{"compound": "missing O atom near the interface of amorphous Al2O3 with amorphous InGaZn4O7", "system": "0.4 Å from interface 2 on the amorphous Al2O3 side", "method": "DFT (r2SCAN)", "remark": "one site in one model; a metastable level in HSE06; the defect moves or rebonds away from this site; the same calculation in HSE06 missed its lab check", "(+1/0) charge transition level above the a-InGaZn4O7 VBM [eV]": 0.50}
{"compound": "scandium on the hafnium site near the interface of a-HfO2 on a-InGaZn4O7", "system": "a-HfO2 side, 0.7 Å from interface 1, site with 5 O nearest neighbors", "method": "hybrid DFT (HSE06)", "remark": "one site in one model; a metastable level; this method missed its lab check", "(0/-1) charge transition level above the a-InGaZn4O7 VBM [eV]": 1.44, "conduction band minimum of amorphous InGaZn4O7 minus the (0/-1) charge transition level [eV]": 1.03, "(0/-1) charge transition level above the a-HfO2 VBM [eV]": 1.16, "conduction band minimum of amorphous HfO2 minus the (0/-1) charge transition level [eV]": 4.39}